DFT results

Ba2MgS3 (space group P-3m1) (on the lattice of Sr2MgS3) was studied in PBEsol, where its calculated smallest direct gap equals 1.902 eV.
Within LAK, wurtzite GaN (space group P63mc) is found to have a calculated smallest direct gap of 2.713 eV. Experiment gives it a band gap of 3.39 eV (2H, direct).
Within HSE06, CdSc2O4 (space group P-42m) (on the lattice of CdGa2O4) is found to have a calculated smallest direct gap of 4.624 eV.
TaLaBa2O6 (space group R-3) ((10-10) plane strained biaxially by -2.4%) was studied in r2SCAN, where its calculated smallest direct gap equals 4.293 eV.